{"compound": "Mo(110) slab with a p(2×1) array of O adatoms in threefold-coordinated hollows (½ monolayer)", "system": "N atom (in C8H24N4Ta; bonded to 2 C and Ta; one of 3 alike) of reacted Ta(NMe2)5 (split into C8H24N4Ta (on Mo and O) and C2H6N (on Mo)), areal coverage of 0.89 per square nanometer", "method": "PBEsol ΔSCF on r²SCAN+rVV10 geometries", "remark": "not checked against measurements; other products may be lower; the hole is probably overscreened in this small cell", "core-level N 1s binding-energy shift (relative to N bonded to 2 C and Ta in gaseous Ta(NMe2)5, a mean over 5 such atoms, after adding the adsorbate-free surface's work function) [eV]": 0.68}
{"compound": "bare monoclinic HfO2(-111)", "system": "N atom (bonded to 2 C and Sn, and to Hf of the surface; one of 2 alike) of intact adsorbed Sn(NMe2)4, coverage 0.76 per nm²", "method": "r²SCAN ΔSCF on r²SCAN+rVV10 geometries", "remark": "not checked against measurements", "core-level N 1s binding-energy shift (relative to N bonded to 2 C and Sn in gaseous Sn(NMe2)4) [eV]": -0.22, "initial-state part of the N 1s shift (relative to N bonded to 2 C and Sn in gaseous Sn(NMe2)4) [eV]": 0.91, "final-state (screening) part of the N 1s shift (relative to N bonded to 2 C and Sn in gaseous Sn(NMe2)4) [eV]": -1.13}
{"compound": "Al2O3 on (0001)-oriented GaN", "system": "N atom (bonded to 3 Ga at 1.84 to 1.85 Å; 2.1 Å from the defect's centre; 6.2 Å into the GaN from the interface at the N face (000-1) of GaN) at a Ga vacancy (charge -3; 6.1 Å into the GaN from the interface at the Ga face (0001) of GaN) in a stack", "method": "HSE06 ΔSCF", "remark": "atoms' shifts narrowly missed their lab check; one small model of the interface; the glass has partly ordered", "core-level N 1s binding-energy shift (relative to the same atom without the defect) [eV]": -2.59}
{"compound": "bare β-Si3N4(0001)", "system": "N atom (in C10H29N5Ta; bonded to 2 C and Ta; N-C 1.45 to 1.46 Å, N-Ta 1.99 Å) of reacted Ta(NMe2)5 (split into C8H23N4Ta (on N and Si), H (on N) and C2H6N (on Si)), coverage 0.67 per nm²", "method": "r²SCAN ΔSCF on r²SCAN+rVV10 geometries", "remark": "not checked against measurements; the surface is metastable, as it has a lower form; other products may be lower", "core-level N 1s binding-energy shift (relative to N bonded to 2 C and Ta in gaseous Ta(NMe2)5, a mean over 5 such atoms) [eV]": 1.54, "initial-state part of the N 1s shift (relative to N bonded to 2 C and Ta in gaseous Ta(NMe2)5, a mean over 5 such atoms) [eV]": 2.62, "final-state (screening) part of the N 1s shift (relative to N bonded to 2 C and Ta in gaseous Ta(NMe2)5, a mean over 5 such atoms) [eV]": -1.08}
{"compound": "clean GaN(10-10) surface", "system": "N atom (in H3N2; bonded to H and N, and to Ga of the surface) of the adsorbed product of the step N2H4 → NHNH2* + H* (N2H4 dissociates at a bond to H), areal coverage of 1.01 per square nanometer", "method": "HSE06 ΔSCF on r²SCAN+rVV10 geometries", "remark": "not checked against measurements; the product may have lower forms", "core-level N 1s binding-energy shift (relative to N bonded to 2 H and N in gaseous N2H4) [eV]": -2.26}
{"compound": "Al0.25Ga0.75N grown pseudomorphically on GaN(0001)", "system": "N atom (bonded to 4 Ga at 1.93 to 1.97 Å; 3.2 Å from the defect's centre; 4.2 Å into the GaN from the interface at the Ga face (0001) of GaN) at an N vacancy (charge +1; 4.2 Å into the GaN from the interface at the Ga face (0001) of GaN) in a stack", "method": "r²SCAN ΔSCF on HSE06 geometries", "remark": "atoms' shifts narrowly missed their lab check; one small model of the interface; the alloy is an ordered stand-in", "core-level N 1s binding-energy shift (relative to the mean line inside the GaN without the defect) [eV]": 0.40}
{"compound": "amorphous Al2O3 surface at a coverage of 7.2 OH per nm²", "system": "N atom (bonded to 2 C and Zr; one of 3 alike) of intact adsorbed Zr(NMe2)4, areal coverage of 0.45 per square nanometer", "method": "HSE06 ΔSCF on r²SCAN+rVV10 geometries", "remark": "not checked against measurements; one small patch, and a learned potential made the glass; the surface is metastable, as it has a lower form; at best metastable, as a reacted form is lower", "core-level N 1s binding-energy shift (relative to N bonded to 2 C and Zr in gaseous Zr(NMe2)4) [eV]": 0.06}
{"compound": "aluminum nitride", "system": "(B_{Al}–Ge_{Al}) defect complex, charge -1, atom: N with 1 B at 1.39 Å and 2 Al at 1.84 to 1.85 Å, 1.4 Å from the defect", "method": "r²SCAN ΔSCF", "remark": "such values missed their lab check", "core-level N 1s binding-energy shift (relative to the perfect crystal) [eV]": -1.63, "initial-state part of the N 1s shift (relative to the perfect crystal) [eV]": -1.46, "final-state (screening) part of the N 1s shift (relative to the perfect crystal) [eV]": -0.17}
{"compound": "α-cristobalite SiO2(101) surface with 4.9 single silanol groups per nm²", "system": "N atom (in a molecule with no bond to the surface; bonded to C and Mo; one of 2 alike) of intact adsorbed Mo(NtBu)2(NMe2)2, areal coverage of 0.61 per square nanometer", "method": "r²SCAN ΔSCF on r²SCAN+rVV10 geometries", "remark": "not checked against measurements", "core-level N 1s binding-energy shift (relative to N bonded to C and Mo in gaseous Mo(NtBu)2(NMe2)2) [eV]": 1.00, "initial-state part of the N 1s shift (relative to N bonded to C and Mo in gaseous Mo(NtBu)2(NMe2)2) [eV]": 1.54, "final-state (screening) part of the N 1s shift (relative to N bonded to C and Mo in gaseous Mo(NtBu)2(NMe2)2) [eV]": -0.54}
{"compound": "clean Ru(0001)", "system": "N atom (bonded to 2 C and Hf, and to Ru of the surface; one of 3 alike) of intact adsorbed HfCp(NMe2)3, areal coverage of 0.99 per square nanometer", "method": "PBEsol ΔSCF on r²SCAN+rVV10 geometries", "remark": "not checked against measurements", "core-level N 1s binding-energy shift (relative to N bonded to 2 C and Hf in gaseous HfCp(NMe2)3, a mean over 3 such atoms, after adding the adsorbate-free surface's work function) [eV]": 1.19}
{"compound": "monoclinic ZrO2(-111) hydroxylated to 4.5 bridged OH groups/nm²", "system": "N atom (bonded to 2 C and Zr, and to Zr of the surface; one of 2 alike) of intact adsorbed ZrCp(NMe2)3, areal coverage of 0.75 per square nanometer", "method": "HSE06 ΔSCF on r²SCAN+rVV10 geometries", "remark": "not checked against measurements; partly dissociated, with a bond stretched by over 18%; a bond of the surface opens", "core-level N 1s binding-energy shift (relative to N bonded to 2 C and Zr in gaseous ZrCp(NMe2)3, a mean over 3 such atoms) [eV]": -0.25}
{"compound": "bare Cu(111)", "system": "N atom (bonded to 2 C and Si) of intact adsorbed SiMe(NMe2)3, coverage 1.14 per nm²", "method": "r²SCAN ΔSCF on r²SCAN+rVV10 geometries", "remark": "not checked against measurements; the hole is probably overscreened in this small cell; a charge-transfer final state, so the main line may lie higher", "core-level N 1s binding-energy shift (relative to N bonded to 2 C and Si in gaseous SiMe(NMe2)3, after adding the adsorbate-free surface's work function) [eV]": 1.20, "final-state (screening) part of the N 1s shift (relative to N bonded to 2 C and Si in gaseous SiMe(NMe2)3, after adding the adsorbate-free surface's work function) [eV]": -1.08}
{"compound": "structurally distorted (100)-oriented cubic TaN with a bare surface", "system": "N atom (bonded to 2 C and Si, and to Ta of the surface; one of 2 alike) of intact adsorbed SiH(NMe2)3, areal coverage of 0.65 per square nanometer", "method": "RPBE ΔSCF on r²SCAN+rVV10 geometries", "remark": "not checked against measurements; the thin slab distorts; the surface is metastable, as it has a lower form; the slab is probably too thin, so it may be 0.4 eV off; the hole is probably overscreened in this small cell", "core-level N 1s binding-energy shift (relative to N bonded to 2 C and Si in gaseous SiH(NMe2)3, after adding the adsorbate-free surface's work function) [eV]": -1.01}